Simulation summary

With transition-state theory on RPBE//r2SCAN+rVV10, we obtain for the reaction In-O-H* + Zr(NMe2)4 → In-O-Zr(NMe2)3* + HNMe2 (next cycle's ligand exchange; following O-H* + InMe3 → O-InMe2* + CH4 and then O-InMe2* + H2O → O-InMe(OH)* + CH4 and then O-InMe(OH)* + H2O → O-In(OH)2* + CH4; the grafted In is bonded to one O and one OH of the surface) on OH-terminated α-cristobalite SiO₂(101) with 4.9 OH nm⁻² as single silanols (A_cell = 1.63 nm²) (remark: r2SCAN+rVV10 missed its lab check on barriers; a barrierless path may exist; a lower path may exist; the starting surface has a lower form) a base-10 log of the elementary-step rate constant, in s⁻¹, from the adsorbed initial state at 100 °C of 10.1, a base-10 log of the elementary-step rate constant, in s⁻¹, from the adsorbed initial state at 200 °C of 10.4, a base-10 log of the elementary-step rate constant, in s⁻¹, from the adsorbed initial state at 300 °C of 10.6 and a base-10 log of the elementary-step rate constant, in s⁻¹, from the adsorbed initial state at 400 °C of 10.7.